{"formula": "In6TaVO8", "sg": "Pmm2", "xc": "LDA+U", "remark": "doubtful: it includes the strain energy of another functional's geometry", "energy of mixing from In3VO4 and In3TaO4 in the Imm2 structure [meV/atom]": 12.14}